First-principles data

a free-standing (-111) film of 6 cation layers cut from monoclinic (P21/c) ZrO2, with 2 H2O taken up on each face, doped with 1 Si for Zr per 44 Å² cell, dopants in the middle layers | LDA on r2SCAN+rVV10 geometries (remark: not checked against measurements; sensitive to the arrangement of H) | absolute value of the change in the vacuum potential jump on dopant incorporation: 0.41 eV
As dangling bond backed by one each of As, Ga and In, with a SH group added, near the interface of Al₂O₃ on As-terminated In₀.₅Ga₀.₅As(001), 1.3 Å into In₀.₅Ga₀.₅As from its As-terminated (001) underside, which forms interface 2 with Al₂O₃ | r2SCAN (remark: one site in one model; shallow levels aren't counted; a lower structure may be missing; the passivant also bonds to other atoms; a nearby site is lower; a lower state of another sort isn't counted) | charge state with the lowest formation energy at every Fermi level in the In₀.₅Ga₀.₅As gap: 0.00 e